DFT results

| compound | symmetry | system | theory | remark | result |
|---|---|---|---|---|---|
| Ir | Fm-3m, no. 225 | suspended (111)-oriented film, 1.33 nm in thickness,, 6 atomic layers thick, [10-1] transport at 300 K, states projected onto atom-centered spheres | r2SCAN meta-GGA | - | layer-resolved ballistic conductance fraction (layer 1 from the top) 19.5 %; layer-resolved ballistic conductance fraction (layer 2 from the top) 16.4 %; layer-resolved ballistic conductance fraction (layer 3 from the top) 14.1 % |
| Ru | P6_3/mmc, no. 194 | suspended (0001)-oriented film, 1.71 nm in thickness,, slab of 8 atomic layers, ordered O adlayer (7.9 atoms/nm²) on the top surface, 300 K, transport along [11-20], projected onto atomic spheres | r2SCAN meta-GGA | - | fraction of the ballistic conductance carried by the adsorbed O atoms 0.9 %; layer-resolved ballistic conductance fraction (layer 1 from the top) 13.5 %; layer-resolved ballistic conductance fraction (layer 2 from the top) 12.4 %; layer-resolved ballistic conductance fraction (layer 3 from the top) 10.2 %; layer-resolved ballistic conductance fraction (layer 4 from the top) 11.9 %; layer-resolved ballistic conductance fraction (layer 5 from the top) 11.7 % |
| Co1 Si1 | P2_13, no. 198 | suspended (100)-oriented film, 2.41 nm in thickness,, 44 atomic layers, both surfaces Co/Si-terminated and cut 0.87 Å above the next Co/Si plane, T = 300 K, transport along the higher-conductivity in-plane <100> direction, projected onto atomic spheres | r2SCAN meta-GGA | magnetic here, unlike the bulk, perhaps spuriously; functionals differ widely on its moments | G_layer/G_total (ballistic, layer 13 from the top, Co) 2.2 %; G_layer/G_total (ballistic, layer 14 from the top, Si) 0.1 %; G_layer/G_total (ballistic, layer 15 from the top, Si) 0.1 %; G_layer/G_total (ballistic, layer 16 from the top, Co) 2.2 %; G_layer/G_total (ballistic, layer 17 from the top, Co) 2.1 %; G_layer/G_total (ballistic, layer 18 from the top, Si) 0.1 % |
| NiAl | Pm-3m | free-standing 1.29 nm thick (100) film, 9 atomic layers, both faces Al-terminated, with 6.1 Cl atoms/nm² adsorbed in an ordered layer on the top face, 300 K, current along [010], by projection on atomic spheres | r2SCAN meta-GGA | - | G_layer/G_total (ballistic, layer 6 from the top, Ni) 19.3 %; G_layer/G_total (ballistic, layer 7 from the top, Al) 1.9 %; G_layer/G_total (ballistic, layer 8 from the top, Ni) 20.9 %; G_layer/G_total (ballistic, layer 9 from the top, Al) 3.4 % |
| Mo1 Si2 | I4/mmm, no. 139 | suspended (110)-oriented film, 1.81 nm in thickness,, slab of 8 atomic layers, ordered H adlayer (5.6 atoms/nm²) on the top surface, 300 K, transport along [1-1-1], projected onto atomic spheres | r2SCAN meta-GGA | - | fraction of the ballistic conductance carried by layer 6 from the top (Mo/Si) 4.3 %; fraction of the ballistic conductance carried by layer 7 from the top (Mo/Si) 5.0 %; fraction of the ballistic conductance carried by layer 8 from the top (Mo/Si) 34.3 % |
| Ni1 Si1 | Pnma, no. 62 | suspended (100)-oriented film, 0.77 nm in thickness,, atomic layers: 12, termination: Si on Ni (both surfaces), as-cut outer layer spacing: 0.87 Å, adsorbate: F (ordered, top surface, 5.4 atoms/nm²), temperature: 300 K, current direction: [010], projection: atomic spheres | r2SCAN meta-GGA | - | G_layer/G_total (ballistic, layer 6 from the top, Ni) 11.1 %; G_layer/G_total (ballistic, layer 7 from the top, Ni) 10.6 %; G_layer/G_total (ballistic, layer 8 from the top, Si) 2.7 %; G_layer/G_total (ballistic, layer 9 from the top, Si) 3.3 %; G_layer/G_total (ballistic, layer 10 from the top, Ni) 13.1 %; G_layer/G_total (ballistic, layer 11 from the top, Ni) 19.4 % |
| Al2 Cu1 | I4/mcm, no. 140 | suspended (110)-oriented film, 2.26 nm in thickness,, 21 atomic planes, both surfaces truncated at the Al plane 1.35 Å above the next Al plane, current in the [001] direction at 300 K, site-projected within atomic spheres | r2SCAN meta-GGA | - | G_layer/G_total (ballistic, layer 7 from the top, Cu) 10.4 %; G_layer/G_total (ballistic, layer 8 from the top, Al) 2.1 %; G_layer/G_total (ballistic, layer 9 from the top, Al) 4.5 %; G_layer/G_total (ballistic, layer 10 from the top, Al) 2.1 %; G_layer/G_total (ballistic, layer 11 from the top, Cu) 10.8 % |
| Rh | Fm-3m, no. 225 | suspended (111)-oriented film, 0.66 nm in thickness,, slab of 3 atomic layers, ordered F adlayer (8 atoms/nm²) on the top surface, 300 K, transport along [10-1], projected onto atomic spheres | r2SCAN meta-GGA | - | fraction of the ballistic conductance carried by the adsorbed F atoms 1.4 %; layer-resolved ballistic conductance fraction (layer 1 from the top) 34.0 %; layer-resolved ballistic conductance fraction (layer 2 from the top) 33.4 %; layer-resolved ballistic conductance fraction (layer 3 from the top) 31.3 % |
| Co1 Si2 | Fm-3m, no. 225 | suspended (111)-oriented film, 1.84 nm in thickness,, atomic layers: 18, termination: Si on Co (both surfaces), as-cut outer layer spacing: 0.77 Å, adsorbate: H (ordered, top surface, 8.2 atoms/nm²), temperature: 300 K, current direction: [10-1], projection: atomic spheres | r2SCAN meta-GGA | - | fraction of the ballistic conductance carried by the adsorbed H atoms 0.1 %; G_layer/G_total (ballistic, layer 1 from the top, Si) 1.4 %; G_layer/G_total (ballistic, layer 2 from the top, Co) 6.7 %; G_layer/G_total (ballistic, layer 3 from the top, Si) 1.0 %; G_layer/G_total (ballistic, layer 4 from the top, Si) 1.4 %; G_layer/G_total (ballistic, layer 5 from the top, Co) 9.6 % |